Calculated properties

Within r2SCAN, Sc2FeZnC (100) (space group P4/mmm) (ScZn termination above ScFeC) is found to have a work function of 3.45 eV. Within r2SCAN, Cu2InAlSe3S (01-1) (space group P1) (Se termination above Al, from the bulk band edges) is found to have an ionization energy of 5.22 eV. Within HSE06, a randomly mixed alloy of Cd0.625Fe0.375Se (space group P6_3mc) is found to have a calculated band gap of 2.05 eV. Within r2SCAN, Y3HfRh4 (001) (space group P4/mmm) (half a layer of Y termination above Rh) is found to have an outer atoms move out from slab middle (Y) of -0.30 Å.